First-principles data

formula & symmetry & system & functional & result \\
\hline
lanthanum boride LaB6 & Pm-3m & - & CHGNet 0.3.0 (machine-learned potential) & min. optical phonon freq. at Γ (imag. as negative) 82.87 cm⁻¹ \\
WSiC2 & P3m1 & - & PET-OMat-S (machine-learned potential) & min. optical phonon freq. at Γ (imag. as negative) 29.34 cm⁻¹ \\
cadmium sulfide CdS & P6_3mc & - & GGA-PBEsol & min. optical phonon freq. at Γ (imag. as negative) 36.66 cm⁻¹ \\
Sr2TiNbO6 & P4/mmm & - & GGA-PBEsol & min. optical phonon freq. at Γ (imag. as negative) -80.56 cm⁻¹ \\
GeSe & - & sheet & DFT-LDA & min. optical phonon freq. at Γ (imag. as negative) 76.45 cm⁻¹ \\
niobium sulfide Nb2S5 & I4/mmm & - & GFN1-xTB (tight binding) & min. optical phonon freq. at Γ (imag. as negative) -92.83 cm⁻¹ \\
gamma-P3N5 & - & uniaxial strain ∥ [001]: -3.6%, transverse dimensions constant & GGA-PBEsol & min. optical phonon freq. at Γ (imag. as negative) 259.8 cm⁻¹; average electronic part of the relative permittivity 5.494; polarization-averaged long-wavelength refractive index 2.344 \\
vacancy-ordered double perovskite Cs2PdCl6 & Fm-3m & on the lattice of Cs2PdBr6 & r2SCAN meta-GGA & min. optical phonon freq. at Γ (imag. as negative) 39.26 cm⁻¹ \\
BiSbSeTe2 & R3m & - & DFT-LDA & min. optical phonon freq. at Γ (imag. as negative) 47.48 cm⁻¹ \\
rhombohedral perovskite NbKO3 & - & - & PW91 & min. optical phonon freq. at Γ (imag. as negative) 178.9 cm⁻¹ \\
Ta3SbSe10 & P4mm & - & MACE-MPA-0 (machine-learned potential) & min. optical phonon freq. at Γ (imag. as negative) -64.57 cm⁻¹ \\
TiSi & Cmmm & - & PET-MAD-S 1.6 (machine-learned potential) & min. optical phonon freq. at Γ (imag. as negative) 155.2 cm⁻¹ \\